{"formula": "indium gallium zinc oxide", "sg": "P2/m, #10", "case": "diffusion of interstitial lithium, with its cations ordered, path: the lowest for long-range travel along one line, charge +1", "xc": "HSE06", "remark": "a rival form or path lies close; not checked against measurements", "lowest principal value of the saddle's elastic dipole less the ground state's orientation average (positive if it expands the crystal) [eV]": -1.6, "middle principal value of the saddle's elastic dipole less the ground state's orientation average (positive if it expands the crystal) [eV]": 3.9, "highest principal value of the saddle's elastic dipole less the ground state's orientation average (positive if it expands the crystal) [eV]": 5.6}